First-principles data

[r2SCAN+D4] Nb2S5 (space group P321): volume = 31.5 Å³ per atom
[r2SCAN] Re2B2C (space group P6_3/mmc): volume = 9.4 Å³ per atom
[HSE06] Na2PdS (space group Cmcm): volume = 19.7 Å³ per atom
[r2SCAN+rVV10] Ti2Cd2B3 (space group Cmcm): volume = 12.5 Å³ per atom
[r2SCAN+U] SrMg6Al6Ti2O20 (space group R-3): volume = 9.8 Å³ per atom
[r2SCAN+rVV10] Sn(OH)F3 (space group P2_1/m): volume = 11.9 Å³ per atom
[HSE06] BaSr2Cu2Cd2P4 (space group P-3): volume = 23.1 Å³ per atom
[PBEsol] AgTa3V2O13 (space group R-3c): volume = 12.2 Å³ per atom